Calculated properties

clean TiN(100), reaction MoO2Cl2 → MoO2Cl* + Cl* at a full inhibitor layer of 1,2-ethanedithiol (bound by ethanedithiol → C2H5S2* + ½ H2; 3.4 per nm²), less one molecule per cell,, A = 1.78 nm², P = 10 Pa by transition-state theory on optB88-vdW//r2SCAN+rVV10 (remark: not checked against measurements; an unconfirmed saddle; the reference layer relaxed to a lower form; with estimated vibrations) -> Arrhenius activation energy of the reaction from the adsorbed state (400 °C) 0.78 eV, log10 of the rate constant of the reaction from the adsorbed state in s⁻¹ (400 °C) 7.4, log10 of the forward rate per site in s⁻¹, ignoring the reverse reaction (400 °C) 4.2